Computed values

r²SCAN predicts that Pr2CoNiC2 [I41/amd] has a volume of 16.9 Å³ per atom.
r²SCAN predicts that ScZrTiFe6 [I-4m2] has a shear modulus of 83 GPa and a Young's modulus of 206 GPa.
r2SCAN+rVV10 gives MnGeS3 [P-4, #81] a volume of 22.6 Å³ per atom.
r²SCAN predicts that a (10-11) slab of Rb2HgP [R-3m, #166] has an ionization potential of 2.49 eV.